Task: estimate the r2SCAN meta-GGA result for a (10-10) film of CrRh2 (about 12 Å thick) (remark: doubtful).
Answer: density of states within about 0.2 eV of the Fermi energy 1.044 states/eV per atom, spin polarization ratio near the Fermi energy 49.02 % and largest on-site spin moment 3.423 μB

Task: estimate the HSE06 hybrid DFT result for RhCo$_{2}$Ni$_{2}$Al$_{5}$ [P4/mmm].
Answer: density of states within about 0.2 eV of the Fermi energy 0.251 states/eV per atom, spin polarization ratio near the Fermi energy -1.23 % and largest on-site spin moment 1.218 μB

Q: What does DFT-LDA give for the (10-10) surface of Ta5Mo [P-3m1] (12.0 Å film)?
A: The density of states within about 0.2 eV of the Fermi energy is 1.245 states/eV per atom.

Q: What does DFT (PBEsol) give for a (101) slab of MgCu$_{2}$Zn$_{4}$ [I4/mmm] (7.7 Å thick)?
A: The density of states within about 0.2 eV of the Fermi energy is 0.370 states/eV per atom.

Task: estimate the MS0 result for Ca$_{2}$ScO$_{3}$ [Immm].
Answer: density of states within about 0.2 eV of the Fermi energy 0.266 states/eV per atom

Q: What does DFT (PBEsol) give for a (110)-oriented film of Ba$_{3}$Ag$_{5}$ (t ≈ 9 Å, outermost Ba atoms replaced with La)?
A: The density of states within about 0.2 eV of the Fermi energy is 0.704 states/eV per atom.

Task: estimate the HSE06 hybrid DFT result for a (11$\bar{2}$0) slab of Sc$_{2}$N [P6$_{3}$mc] (4.8 Å thick).
Answer: density of states within about 0.2 eV of the Fermi energy 0.727 states/eV per atom

Q: What does DFT (PBEsol) give for a (10$\bar{1}$0) slab of Mg$_{3}$RhPt$_{2}$In$_{3}$ [P$\bar{6}$2m] (20.0 Å thick)?
A: The density of states within about 0.2 eV of the Fermi energy is 0.466 states/eV per atom.

Task: estimate the r2SCAN+SOC result for orthorhombic molybdenum monoboride.
Answer: density of states within about 0.2 eV of the Fermi energy 0.420 states/eV per atom and Fermi-surface average of v$_{F}$ 6.042 10⁵ m/s

Q: What does r2SCAN+rVV10 give for CaCu$_{2}$Si [R$\bar{3}$m]?
A: The density of states within about 0.2 eV of the Fermi energy is 0.319 states/eV per atom and the Fermi-surface average of v$_{F}$ is 7.114 10⁵ m/s.

Task: estimate the SG4 result for a (110) slab of MoCu$_{4}$ [I4/mmm] (5.4 Å thick).
Answer: density of states within about 0.2 eV of the Fermi energy 0.757 states/eV per atom

Task: estimate the r2SCAN meta-GGA result for BaAuIn$_{2}$Si [I4mm].
Answer: density of states within about 0.2 eV of the Fermi energy 0.310 states/eV per atom